Simulation summary

Compound & System & Theory & Remark & Result \\
\hline
vacant O site at the 180° domain wall lying in the (010) plane of the polar o-phase (Pca2₁) of HfO$_2$ & with the tetragonal pattern kept and the polar layers in register, at -1% biaxial strain across the polar axis, charge 0, defect at (0.25, 0.25, 0.25) of the non-polar parent's cell, 4-fold O site, one defect per 53 Å² of wall & HSE06 on r2SCAN+rVV10 geometries & not checked against measurements & binding energy to the wall (positive if they attract) -0.002 eV; size of its energy difference between the two domains 0.001 eV \\
SiO$_2$ (amorphous, surface OH: 4.1 nm⁻²) & band of the Si-O stretch of OH bonded to Si (3 modes per cell) at the reacting site before the step O-H* + SiMe3Cl → O-SiMe3* + HCl, simulation cell of 1.5 nm² & r2SCAN+rVV10 & one small patch, and a learned potential made the glass & mean length of the stretching bonds 1.618 Å; Cartesian force constant between the bond's two atoms (along the bond) 28.5 eV/Å²; share of the named motion in the band 73 % \\